DFT results

N vacancy plus H close to the interface between Al2O3 and the (0001) face of GaN, 6.2 Å into the GaN from interface 2, the N face, (000-1), of GaN against Al2O3 by TASK (remark: one site in one model; shallow levels aren't counted; the passivant doesn't stay bonded at the defect) -> stable defect charge at E_F − E_V = 0, with E_V that of GaN 2 e, stable charge state for the Fermi level at the GaN conduction band minimum 0.00 e